{"formula": "MgLaAgIn", "sg": "No. 216", "case": "(110) surface plane, 10.3 Å film", "xc": "DFT-r2SCAN", "work function [eV]": 3.55}
{"formula": "Zr2NbCN2", "sg": "No. 139", "case": "(001) surface plane, 13.7 Å film", "xc": "DFT (LDA)", "work function [eV]": 2.54}
{"formula": "MnP-type platinum silicide", "case": "(001) surface plane, 11.8 Å film", "xc": "DFT-PBEsol", "work function [eV]": 4.78, "measured": "PtSi (Pnma): work function 4.97 eV"}
{"formula": "Sc2TiZn3", "sg": "No. 123", "case": "(110) surface plane, 6.9 Å film", "xc": "GAM", "work function [eV]": 3.80}
{"formula": "CuZnOS", "sg": "No. 156", "case": "(11-20) surface plane, 6.6 Å film", "xc": "DFT-r2SCAN", "work function [eV]": 5.78}
{"formula": "Au3Cu2Zn3", "sg": "No. 189", "case": "(10-10) surface plane, 6.0 Å film", "xc": "r2SCAN+SOC", "work function [eV]": 4.54}
{"formula": "PdNi2", "sg": "Immm", "case": "(100) surface, 5.2 Å film", "xc": "DFT-PBEsol", "work function [eV]": 4.70}
{"formula": "Hf2NbVN4", "sg": "No. 8", "case": "(010) surface plane, 6.2 Å film", "xc": "DFT-HSE06", "work function [eV]": 3.41}
{"formula": "BaPdGa", "sg": "No. 198", "case": "(110) surface plane, 9.6 Å film", "xc": "DFT (LDA)", "work function [eV]": 1.67}
{"formula": "Li2CdTl", "sg": "No. 216", "case": "(110) surface plane, 9.5 Å film", "xc": "r2SCAN+D4", "work function [eV]": 3.96}
{"formula": "Y3Ru2Au", "sg": "No. 123", "case": "(110) surface plane, 9.6 Å film", "xc": "r2SCAN+D3(BJ)+SOC", "work function [eV]": 3.59}
{"formula": "MnNiSn", "sg": "No. 216", "case": "(110) surface plane, 4.1 Å film", "xc": "r2SCAN+rVV10", "work function [eV]": 4.30}
{"formula": "Sc2PtSn", "sg": "No. 11", "case": "(010) surface plane, 4.4 Å film", "xc": "DFT-PBEsol", "work function [eV]": 3.88}
{"formula": "VRh5", "sg": "No. 65", "case": "(010) surface plane, 5.6 Å film", "xc": "DFT-r2SCAN", "work function [eV]": 4.73}
{"formula": "MgLa2Co2", "sg": "Immm", "case": "(010) surface, 8.6 Å film", "xc": "rMS-RPBEl", "work function [eV]": 3.04}
{"formula": "Ti3Mo2Co", "sg": "No. 123", "case": "(110) surface plane, 8.7 Å film", "xc": "DFT-r2SCAN", "remark": "doubtful", "work function [eV]": 4.38}
{"formula": "Li2Ta3N5", "sg": "No. 12", "case": "(100) surface plane, 9.7 Å film", "xc": "DFT-HSE06", "work function [eV]": 2.95}
{"formula": "Fe5Ir", "sg": "No. 65", "case": "(100) surface plane, 4.0 Å film", "xc": "DFT-PBEsol", "work function [eV]": 4.90}
{"formula": "Ti4Ir3", "sg": "No. 176", "case": "(0001) surface plane, 11.0 Å film", "xc": "DFT-r2SCAN", "work function [eV]": 4.31}
{"formula": "hexagonal vanadium disilicide", "case": "(11-20) surface plane, 5.3 Å film", "xc": "rMS-RPBEl", "work function [eV]": 4.20, "measured": "VSi2 (P6222): work function 3.2 eV (298 K)"}
{"formula": "YCuSi3", "sg": "No. 10", "case": "(110) surface plane, 8.4 Å film", "xc": "HSEsol", "work function [eV]": 4.04}
{"formula": "Rh2CoSb", "sg": "I4/mmm", "case": "(100) surface, 3.9 Å film", "xc": "PBEsol+SOC", "work function [eV]": 4.63}
{"formula": "Pr2Fe2O3Se2", "sg": "No. 139", "case": "(100) surface plane, 3.9 Å film", "xc": "PBEsol+SOC", "work function [eV]": 4.19}
{"formula": "Au5Cu", "case": "film, in (100) orientation,, about 10 Å thick", "xc": "BEEF-vdW", "work function [eV]": 5.09}